DFT results

triclinic C₁₄H₁₃Cl₂NO₄ in P1̄
functional: hybrid DFT (HSE06)
calculated band gap: 5.15 eV